When rhombohedral Bi₂RuFeO₆ (R3) ((0001) in-plane biaxial strain of +2%) is calculated with PBE, the electron spin polarization in an energy window around E_F is 29.01 % and the largest on-site spin moment is 3.601 μB.

We ran r²SCAN on hexagonal Gd₂Au₂GaSb (P6̄m2) (remark: doubtful) and found that its electron spin polarization in an energy window around E_F is 18.90 %.